Cs$_2$UO$_2$Cl$_4$ in C2/m / PBEsol (remark: doubtful) / harmonic mean of the directional hole effective masses 9.017 mₑ